Task: estimate the optB88-vdW result for MgCaNi₂P₂ (space group P3̄m1).
Answer: calculated energy gap 0.00 eV

Task: estimate the HSE06 hybrid DFT result for RaMg₂Se₃ (space group Immm).
Answer: lattice constant a 4.338 Å, b lattice parameter 5.510 Å, c lattice constant 13.65 Å, calculated density 5.207 g/cc, ⟨d_NN⟩ 2.756 Å and mean interatomic distance between selenium and its 2 nearest neighbouring atoms 2.617 Å

In experiments on unstrained CuInS2 (tetragonal, I-42d), the band gap is 1.5 eV (direct).
Task: estimate the DFT (PBEsol) result for chalcopyrite CuInS2 (space group I-42d) (-3% biaxial strain in the (100) plane, other dimensions held) (remark: doubtful: the gap is so narrow that the bands may be crossed or inverted).
Answer: calculated direct band gap 0.136 eV

Q: What does TM give for HgCd₅Se₂Te₄ (space group P3m1) (remark: doubtful: the gap is so narrow that the bands may be inverted)?
A: The hole effective mass (harmonic mean over directions) is 0.137 m_0.